Simulation summary

## low-density amorphous InGaZnO4 (5.24 g/cm³), O atom (of a hydroxyl; neighbours In at 2.12 Å (which has 6 O), In at 2.22 Å (5 O); H at 0.974 Å; 0.97 Å from the defect) at interstitial H (charge -1; as a hydroxyl; nearest metals In at 2.4 Å, In at 2.5 Å, Zn at 2.6 Å, Zn at 2.8 Å and Ga at 3.1 Å)
DFT-r2SCAN results
remark: such values missed their lab check; a learned potential made the glass; metals trap two of the electrons, and in HSE06 such forms are almost never as stable as charge +1; includes a lasting rearrangement of the glass; the sign means little, as η is near 1
NQCC C_Q for ¹⁷O: 5.87 MHz
ηQ: 0.76